DFT results

Q: What does GGA-PBEsol give for La3FeAl2O9 (P4/mmm) (-3% biaxial strain in the (001) plane)?
A: The lattice constant a is 3.659 Å, the lattice constant c is 11.65 Å, the density is 7.138 g/cm³, the mean distance to the nearest neighbour is 2.000 Å, the shortest distance from La to its first shell of neighbours is 2.588 Å and the longest distance from La to its first shell of neighbours is 2.676 Å.